Simulation summary

formula  symmetry  system  theory  remark  highest-frequency Γ mode without LO–TO splitting [1/cm]
Pd4Pt3Co  C2/m  -  EAM (force field)  without LO-TO splitting  239
C6H2Br2N2O  P212121  at 1 GPa  PET-OMat-S+D3(BJ) (machine-learned potential)  without LO-TO splitting  3173
AgAlTe2  Pna21  -  PBEsol  without LO-TO splitting  321
Y2Cu3RhB4C2  C222  -  MACE-MPA-0 (machine-learned potential)  without LO-TO splitting  1261
MgNiC2  P4/nmm  -  PET-OMat-S (machine-learned potential)  without LO-TO splitting  1475
NbNaCs2OF5  I4mm  -  SevenNet-0 (machine-learned potential)  without LO-TO splitting  885
Hg4ZnSe2Te3  I-4m2  -  PBEsol  without LO-TO splitting  180
Sc2In2SbTe3  Imm2  -  PET-OMat-S (machine-learned potential)  without LO-TO splitting  180